Calculated properties

- amorphous HfO2 with 6.7 OH per nm², reaction O-[C4H12NSi]* + Hf(MeCp)2Me2 → O-Hf(MeCp)2Me* + [C4H12NSi]Me (Hf(MeCp)2Me2 = dimethylbis(methylcyclopentadienyl)hafnium) at a full inhibitor layer of bis(dimethylamino)dimethylsilane (bound by SiMe2(NMe2)2 + H* → SiC4H12N* + C2H7N; 1.7 per nm²), 1.19 nm² cell: ωB97M-V//r2SCAN+rVV10 (remark: not checked against measurements; crowded by its periodic images; from a constrained structure, not a true saddle; one patch of a glass that a learned potential made; other bonds change too) activation barrier (from the adsorbed state) 3.76 eV
- Mo (110), bare, reaction [C4H9O3P]H* + MoO2Cl2 → [C4H9O3P]MoOCl2(OH)* at a full inhibitor layer of butylphosphonic acid (bound by BuPO3H2 → PC4H10O3* + ½ H2; 5.9 per nm²), 1.54 nm² of surface per supercell: optB88-vdW//r2SCAN+rVV10 (remark: not checked against measurements; a higher saddle may lie on the way; the adsorbed precursor is ionized, so this holds only at about one per cell) activation barrier (from the adsorbed state) 3.02 eV
- otherwise passivated Si(110):H surface, reaction SiH2CH3* + H* → SiH2* + CH4(g) (elimination from an adsorbed fragment; the group's CH3 leaves with the other site's H) at two bonded surface atoms (Si-SiH2CH3 and Si-H), simulation box cross-sectional area: 1.25 nm2: HSE06-D3(BJ)//r2SCAN+rVV10 with a ωB97M-V cluster correction (remark: not checked against measurements) activation barrier 3.01 eV
- bare TiN(100) slab, reaction BuCN → C5H8N* + H* (by C-H scission, with the H going to the surface's N; BuCN = pentanenitrile), 1.16 nm² of surface per supercell: r2SCAN+rVV10 (remark: this method missed its lab check on barriers) activation barrier (from the adsorbed state) 1.15 eV, transition-state energy (relative to the separated reactants) 0.09 eV
- non-crystalline SiO2 bearing 4.1 fluorine atoms per nm², etch step (*O)2SiF2 + CF4(g) → (*O)SiF3 + *OCF3 (CF4 breaking the Si-O back bond), Si center, neighbors before reaction F (1.56 Å), F (1.58 Å), O (1.60 Å) and O (1.61 Å), scission of the 1.61 Å bond, 1.45 nm² cell: HSE06-D3(BJ)//r2SCAN+rVV10 with a ωB97M-V cluster correction (remark: r2SCAN+rVV10 missed its lab check on barriers; one patch of a glass that a learned potential made; one site of one small amorphous model; the surface is metastable, as it has a lower form) activation barrier (from the adsorbed state) 3.36 eV, transition-state energy (relative to the separated reactants) 3.14 eV, reverse barrier 2.99 eV, overall barrier (largest rise from any state to a later one) 3.36 eV
- Pt (111), bare, reaction HfCpCl3 → Hf(C5H5)Cl2* + Cl* (HfCpCl3 = trichloro(cyclopentadienyl)hafnium), 1.07 nm² of surface per supercell: optB88-vdW//r2SCAN+rVV10 (remark: r2SCAN+rVV10 missed its lab check on barriers; its electronic state is in doubt) activation barrier (from the adsorbed state) 0.21 eV, transition-state energy (relative to the separated reactants) -1.31 eV
- H-covered 4H-SiC(000-1) with bilayer steps, reaction NH3(g) + H* → NH2* + H2(g) (exchange with a surface group; the two bonds swap partners) at a surface Si atom at a step's edge, 2.62 nm² cell: rev-vdW-DF2//r2SCAN+rVV10 (remark: not checked against measurements) activation barrier (from the adsorbed state) 2.50 eV, transition-state energy (relative to the separated reactants) 2.29 eV, reverse barrier (from the adsorbed products) 2.69 eV, overall barrier (largest rise from any state to a later one, desorption included) 2.50 eV
- Si(110) surface with all other surface sites capped by H, reaction Si2H5* → SiH* + SiH4(g) (elimination from an adsorbed fragment; the group's SiH3 leaves with one of its own H atoms) at two bonded surface atoms (Ge-Si2H5 and Ge-H), slab model with a 1.25 nm² lateral cell: HSE06-D3(BJ)//r2SCAN+rVV10 (remark: not checked against measurements; no saddle was found) activation barrier 2.12 eV